formula & system & functional & remark & migration barrier over 10 Å from the lowest-energy site [eV] \\
\hline
extra Sc atom in organosilicate glass (SiCOH) with one methyl group to three Si & charge state +1, averaged over cells & PBEsol on r²SCAN geometries & not checked against measurements; the glass is a bond-switching model; a saddle is unconfirmed; an electronic state is unsure & 2.81 \\
an extra Mo atom in amorphous Na2Si2O5 & charge +2, mean over cells & DFT-r2SCAN & not checked against measurements; a learned potential made the glass; a lower path may be missing & 2.35 \\
Rh atom added to borophosphosilicate glass (3 B : 2 P : 14 Si) & charge state +1, averaged over cells & r²SCAN+rVV10 on r²SCAN geometries & not checked against measurements; the glass is a bond-switching model & 1.50 \\
an extra Mg atom in amorphous SrTiO3 & charge +2, mean over cells & DD-PBE0 on r²SCAN geometries & not checked against measurements; a learned potential made the glass & 2.11 \\
Rh_i in amorphous Ga$_{2}$O$_{3}$ & charge state +2, averaged over cells & HSE06 on r²SCAN geometries & not checked against measurements; a learned potential made the glass; may be too low, as a lower state was found & 3.37 \\
Sn_i in amorphous Si$_{4}$O$_{5}$N$_{2}$ & charge state 0, averaged over cells & PBEsol on r²SCAN geometries & not checked against measurements; a learned potential made the glass; a lower path may be missing & 3.05 \\
extra Y atom in organosilicate glass (SiCOH) with one methyl group to each Si & charge state +1, averaged over cells & PBEsol on r²SCAN geometries & not checked against measurements; the glass is a bond-switching model; a saddle is unconfirmed; a lower path may be missing & 4.31 \\
extra Ta atom in fluorosilicate glass (SiOF) with 7% F & charge state +1, averaged over cells & PBEsol on r²SCAN geometries & not checked against measurements; the glass is a bond-switching model; a saddle is unconfirmed; a lower path may be missing & 3.41 \\